PBEsol ΔSCF on r²SCAN+rVV10 geometries gives a surface Hf atom (bonded to 6 O, and to N of the adsorbate; 1.9 Å below the adsorbate-free surface's top heavy atom) beside the adsorbed product of the step O-H* + Sn(NMe2)4 → O-Sn(NMe2)3* + HNMe2 on hydroxylated m-HfO2(-111) with 2.3 terminal OH, 2.3 bridging OH and 2.3 H2O per nm² (coverage 0.76 per nm²) (remark: its lab check passed, but had no case like this; the product may have lower forms; less sure for a transition metal in a compound) a core-level Hf 4f7/2 binding-energy shift (relative to the substrate's own line) of 0.09 eV.
PBEsol ΔSCF on r²SCAN+rVV10 geometries predicts that a Hf atom (bonded to 4 Cl, and to 2 O of the surface) of intact adsorbed HfCl4 on clean (10-10) surface of wurtzite ZnO (coverage 0.75 per nm²) (remark: not checked against measurements; less sure, as electrons probably drifted into a level that the hole pulls down; less sure for a transition metal in a compound) has a core-level Hf 4f7/2 binding-energy shift (relative to Hf bonded to 4 Cl in gaseous HfCl4) of -1.65 eV.
PBEsol ΔSCF on r²SCAN+rVV10 geometries predicts that a Hf atom (bonded to O, H and 11 C, and to Mo of the surface) of intact adsorbed Hf(MeCp)2Me(OMe) on bare Mo(110) (coverage 0.65 per nm²) (remark: not checked against measurements; partly dissociated, with a bond stretched by over 18%; at best metastable, as a reacted form is lower; less sure for a transition metal in a compound) has a core-level Hf 4f7/2 binding-energy shift (relative to Hf bonded to O and 11 C in gaseous Hf(MeCp)2Me(OMe), after adding the adsorbate-free surface's work function) of 0.23 eV.
HSE06 ΔSCF on r²SCAN+rVV10 geometries predicts that a Hf atom (in C6H18HfN3; bonded to 3 N, and to As of the surface) of the adsorbed product of the step Hf(NMe2)4 → Hf(NMe2)3* + NMe2* on bare InAs(110) (coverage 0.64 per nm²) (remark: not checked against measurements; the product may have lower forms; less sure for a transition metal in a compound) has a core-level Hf 4f7/2 binding-energy shift (relative to Hf bonded to 4 N in gaseous Hf(NMe2)4) of -0.08 eV.